DFT results

Crystal	Space group	Functional	Remark	Energy of mixing from In2PAs and In2SbAs in the R3m structure [meV/atom]
In4SbPAs2	Pm	HSEsol	doubtful: it includes the strain energy of another functional's geometry	16.36